Calculated properties

InGaZnO4 in the amorphous phase, O atom (bonded to 1 In, 1 Ga and 1 Zn; 3.48 Å from the defect) at interstitial H (charge -1; as H on metal; nearest metals In at 1.9 Å, Ga at 2.0 Å, Zn at 2.6 Å, Ga at 3.1 Å and Zn at 3.4 Å)
functional: LAK on r²SCAN geometries
remark: such values missed their lab check; a learned potential made the glass; usually not the lowest form at this charge; the sign means little, as η is near 1
quadrupole coupling C_Q of ¹⁷O: 3.10 MHz